DFT results

We ran r2SCAN on AuTe2I [Pmma] and found that its longest I–X distance (X = first-shell neighbor) is 4.094 Å.

When CuFeI4 [Cm] (-1.5% biaxial strain in the (001) plane) is calculated with rev-vdW-DF2, the longest I–X distance (X = first-shell neighbor) is 2.830 Å and the out-of-plane strain normal to (001) is 1.105 %.

We ran PBEsol on Ag5PS4I2 [Amm2, no. 38] (biaxially strained by -1% in the (001) plane) and found that its longest I–X distance (X = first-shell neighbor) is 3.148 Å and its out-of-plane strain normal to (001) is 1.762 %.

We ran rev-vdW-DF2 on Tl2ClI [Amm2, no. 38] (biaxially strained by -1.6% in the (001) plane) and found that its longest I–X distance (X = first-shell neighbor) is 3.746 Å and its out-of-plane strain normal to (001) is 0.644 %.